First-principles data

C28H32CdO9 in C2, at 3 GPa
functional: HSE06+D3(BJ)
calculated smallest direct gap: 3.587 eV
hole mass (harmonic mean over directions): 4.533 m_e

CsKGe2H6 in Pm
functional: DFT-LDA
formation energy: -0.30 eV/atom

Ta2Cr3Ru in R-3m
functional: PET-OMat-S (machine-learned potential)
lowest optical phonon at the zone centre (negative if imaginary): 110.8 cm⁻¹

MgPb3S2SeTe in I4mm
functional: revTPSS
remark: doubtful: it includes the strain energy of another functional's geometry
formation energy: -0.64 eV/atom